{"compound": "NbVW", "space_group": "I4mm", "system": "on the lattice of VCrW", "method": "DFT (r2SCAN)", "DOS near E_F (about ±0.2 eV) [states/eV per atom]": 0.783, "average v_F [10⁵ m/s]": 5.814}
{"compound": "CuZn2Si", "space_group": "Pmm2, no. 25", "method": "DFT (LDA)", "DOS near E_F (about ±0.2 eV) [states/eV per atom]": 0.295, "average v_F [10⁵ m/s]": 9.501}
{"compound": "TiNbZn2", "space_group": "P4/mmm", "system": "+2% uniaxial strain along [100]", "method": "PBEsol+SOC", "DOS near E_F (about ±0.2 eV) [states/eV per atom]": 0.690, "average v_F [10⁵ m/s]": 3.713}
{"compound": "Ti3TaIr2", "space_group": "Cmmm, no. 65", "method": "BLYP", "DOS near E_F (about ±0.2 eV) [states/eV per atom]": 0.591}
{"compound": "Sc3C2", "space_group": "P-3m1, no. 164", "system": "at 15 GPa", "method": "r2SCAN+rVV10", "DOS near E_F (about ±0.2 eV) [states/eV per atom]": 0.260}
{"compound": "BaPtInSn2", "space_group": "Imm2", "system": "+1.6% biaxial strain in the (001) plane", "method": "hybrid DFT (HSE06)", "DOS near E_F (about ±0.2 eV) [states/eV per atom]": 0.350, "strain-induced change in total energy [meV atom⁻¹]": 3.375, "average in-plane stress (tensile positive) [GPa]": 1.314}
{"compound": "Ga4N3As", "space_group": "P3m1, no. 156", "system": "+3% uniaxial strain along [1-100], other dimensions held", "method": "hybrid DFT (HSE06)", "DOS near E_F (about ±0.2 eV) [states/eV per atom]": 0.051, "strain-induced change in total energy [meV atom⁻¹]": 9.187, "uniaxial stress σ (positive in tension) [GPa]": 6.872}
{"compound": "CdO", "space_group": "Fm-3m, no. 225", "system": "+2.4% biaxial strain in the (001) plane, other dimensions held", "method": "MS-B86bl", "DOS near E_F (about ±0.2 eV) [states/eV per atom]": 0.230, "average v_F [10⁵ m/s]": 2.098, "strain-induced change in total energy [meV atom⁻¹]": 12.11, "average in-plane stress (tensile positive) [GPa]": 5.849}
{"compound": "CaLaPd2As2", "space_group": "P-3m1, no. 164", "system": "+3.6% uniaxial strain along [11-20]", "method": "HSE12s+SOC", "DOS near E_F (about ±0.2 eV) [states/eV per atom]": 0.229, "uniaxial stress σ (positive in tension) [GPa]": 4.010}
{"compound": "Sr2Mg2HfScPd4", "space_group": "C222", "method": "DFT (PBEsol)", "DOS near E_F (about ±0.2 eV) [states/eV per atom]": 0.579, "G_VRH [GPa]": 23.23, "Hill Young's modulus E_H [GPa]": 62.74, "Poisson's ratio ν_H in the Hill approximation": 0.350, "polycrystalline P-wave velocity [km/s]": 3.934, "speed of sound (shear waves, polycrystal) [km/s]": 1.890}
{"compound": "Au3Zn", "space_group": "Cmmm", "method": "MS-PBEl", "DOS near E_F (about ±0.2 eV) [states/eV per atom]": 0.291, "average v_F [10⁵ m/s]": 9.351}
{"compound": "SrAg2GaS4", "space_group": "I-42m", "method": "HISS", "DOS near E_F (about ±0.2 eV) [states/eV per atom]": 0.314}